Formula, System, Theory, Remark, Result
amorphous oxide of Ga and Zn in the atomic ratio 1:5, "O atom (neighbours Ga at 1.98 Å (which has 5 O), Zn at 1.99 Å (4 O), Zn at 2.03 Å (5 O), Zn at 2.04 Å (5 O); 2.45 Å from the defect) at interstitial H (charge 0; as H on metal; nearest metals Zn at 1.7 Å, Zn at 1.8 Å, Zn at 3.0 Å, Zn at 3.1 Å and Zn at 3.3 Å)", DFT (r2SCAN), a learned potential made the glass; this form is never the stable one in HSE06, s contribution to the local spin moment in the PAW sphere 0.003 electrons; l = 1 projected spin population in the atom's PAW augmentation sphere 0.096 electrons
"breaking of the Si-O bond in a cluster model of SiO2, Si(OH)2F-OSi(OH)3, on reaction with OH⁻ in the aqueous phase", "with 3 extra explicit water molecules and 1 M etchant, via an associative route", ωB97M-V/SMD//B3LYP-D4, this method missed its lab check, "electronic energy change on forming the reactant complex from the isolated reactants -128.7 kJ/mol; electronic energy of TS1 (Si–O bond formation and H transfer) relative to the separated reactants -98.9 kJ/mol; electronic energy change on forming the intermediate adduct from the isolated reactants -132.4 kJ/mol; relative electronic energy of TS2 (Si-O scission, separated reactants as zero) -93.0 kJ/mol; electronic energy of the exit-channel complex relative to the separated-reactant asymptote -111.1 kJ/mol"
interstitial H in a non-crystalline In-Ga-Zn mixed oxide (In:Ga:Zn = 2:2:1 by moles of metal), "EF − E_CBM = 0, Δμ = 0 with respect to ½H2", HSE06 (relaxed in HSE06), a learned potential made the glass; not checked against measurements, "standard deviation over samples of the formation energy at the most stable site, charge +1 0.18 eV; sample-to-sample spread (1σ) in the formation energy at the most stable site for charge -1, taking only the hydride form for charge -1 0.24 eV"
electron attachment to an isolated Cr(OH)2 molecule with dissociation into neutral Cr(OH) and the OH⁻ anion, -, PBE0-D3(BJ)//ωB97X-D3(BJ), not checked against measurements, thermochemical threshold at 0 K 2.40 eV
an isolated pair of neutral S and Pb atoms, "lowest electronic state found, relative to the separate atoms", scalar-relativistic r²SCAN, "not checked against measurements; lacks spin-orbit coupling, which matters here", E_int at R = 1.6 Å 8.799 eV; E_int at R = 1.8 Å 0.187 eV; E_int at R = 2 Å -3.455 eV; E_int at R = 2.2 Å -4.630 eV
hydroxylated MgO(111) surface with 13.1 bridging OH groups per nm², "surface O atom (bonded to H, and to O of the adsorbate; donating an H bond to O; 1.4 Å above the adsorbate-free surface's top heavy atom) beside reacted atomic O (turned into HO2 (with OH from the slab, on Mg)), areal coverage of 1.09 per square nanometer", PBEsol ΔSCF on r²SCAN+rVV10 geometries, "other products may be lower; less sure, as electrons probably drifted into a level that the hole pulls down", "O 1s binding energy (referenced to the vacuum level of the adsorbate-free surface, calibrated to one measured line) 536.13 eV; O 1s BE shift from the substrate signal 3.77 eV"
"layered hexagonal Ga0.75Sc0.25N doped with 16.7 cat% La, held flat", "fully relaxed, single Ga28Sc12La8N48 SQS", DFT (r2SCAN), not checked against measurements, a lattice parameter 3.560 Å; cell parameter c 4.862 Å
"hydroxylated monoclinic HfO2(-111) with 2.3 terminal OH, 2.3 bridging OH and 2.3 H2O per nm²", "etch step *Hf + *OH + HI(g) → *Hf-I + H2O(g) (HI turning OH into H2O), lateral cell area of 1.31 nm²", r²SCAN+rVV10, -, ΔZPE of reaction (separated reactants → separated products) 0.05 eV